First-principles data

According to rev-vdW-DF2, Al(C2H5)(EtCp) adsorbed on Al/Ir-terminated IrAl(110) has a shortest bond from adsorbate Al to surface Ir of 2.53 Å, a shortest bond from adsorbate Al to surface Al of 2.56 Å, a shortest bond from adsorbate C to surface Ir of 2.22 Å, a shortest bond from adsorbate C to surface Al of 2.24 Å, a longest Al-C bond length within the adsorbate of 2.27 Å and a longest C-C bond length within the adsorbate of 1.54 Å.